Calculated properties

formula, case, method, remark, Φ_bare [eV]
bare Al(111), "ordered monolayer of the carboxylic acid C13H26O2 (R-COOH → RCOO* + ½ H2, R = dodecyl), 4.15 molecules per nm², 2 per cell", r²SCAN+rVV10 on rev-vdW-DF2 geometries, not checked against measurements, 4.15